Calculated properties

[DFT-PBEsol] (101) face of α-cristobalite SiO2 bearing 2.4 –OSi(CH3)3 and 2.4 –OH groups per square nanometer, band of the Si-O stretch of O bonded to Hf and Si (mixed with the Hf-O stretch of O bonded to Hf and Si; one mode per cell) at the reacting site after the step O-H* + HfCl4 → O-HfCl3* + HCl, cell covering 1.6 square nanometres (remark: one of several forms of this termination; the product may have lower forms): mean bond length ⟨r⟩ of the stretching bonds = 1.639 Å